r2SCAN ΔSCF on r2SCAN+rVV10 geometries predicts that a surface Ni atom (bonded to 4 Si, and to C and Zn of the adsorbate; 0.2 Å above the adsorbate-free surface's top heavy atom) beside reacted ZnEt2 (split into C2H5Zn (on Ni and Si) and C2H5 (on Si)) on NiSi(010) (clean surface, Pnma indexing, b = shortest axis) (coverage 0.44 per nm²) (remark: its lab check passed, but had no case like this; the thin slab distorts; the surface is metastable, as it has a lower form; its calibration, in a metal, may not carry over; other products may be lower) has a core-level Ni 2p3/2 binding energy (from the Fermi level, calibrated to one measured line) of 852.92 eV.

RPBE ΔSCF on r2SCAN+rVV10 geometries predicts that a surface Ni atom (bonded to 6 Al and 4 Ni, and to Cl of the adsorbate; 0.1 Å below the adsorbate-free surface's top heavy atom) beside reacted GaCl3 (split into Cl2Ga (on Al and Ni) and Cl (on Al and Ni)) on clean NiAl(110) surface (coverage 1.08 per nm²) (remark: its lab check passed, but had no case like this; other products may be lower) has a core-level Ni 2p3/2 binding energy (from the Fermi level, calibrated to one measured line) of 852.42 eV and a core-level Ni 2p3/2 binding-energy shift (relative to the substrate's own line) of -0.45 eV.